According to PBEsol, Sn6S2OTe3 in C2/m has a calculated electronic band gap of 0.0 eV.
At the SCAN level, LiBaSbICl5 in P1, #1 shows a calculated electronic band gap of 3.2 eV.
According to r2SCAN, tetradymite-type Bi2SeTe2 in R-3m, #166 has a calculated electronic band gap of 0.5 eV. Experiment gives it a band gap of 0.3 eV (n-type).
According to HSE06, Ag4In4Se5S3 in P1 (+2% biaxial strain in the (001) plane, other dimensions held) has a calculated electronic band gap of 1.3 eV.
At the r2SCAN level, Mn2Pd3Al in P4mm (no spin) shows a calculated electronic band gap of 0.0 eV.
According to HSE06, Mg3Cd2HgTe6 in Cm, #8 (+3% strain applied along the [100] axis) has a calculated electronic band gap of 1.7 eV.
According to GW (G₀W₀@r²SCAN), HMnOBr in Pmc2_1, #26 (cell parameters taken from HMnOCl) has a calculated electronic band gap of 4.3 eV.
At the AM05 level, Ru3Mo2C2N3 in R3m, #160 (external pressure of 16 GPa) shows a calculated electronic band gap of 0.0 eV.